Computed values

Crystal, Space group, Case, Method, Lowest optical phonon at the zone centre (negative if imaginary) [cm⁻¹]
hexagonal ordered W0.75Mo0.25S2, P-6m2, "+1% uniaxial strain along [1-100], other dimensions held", CHGNet 0.3.0+D3(BJ) (machine-learned potential), 10.61
tetragonal CuAgCl2, P-4m2, at 4 GPa, PBE+D4, -97.18
orthorhombic HfSiO4, Cmmm, "+2.4% biaxial strain in the (001) plane, other dimensions held", PET-MAD-S 1.6 (machine-learned potential), 176.1
Cu2NiSn, F-43m, -, DFT (PBE), 139.1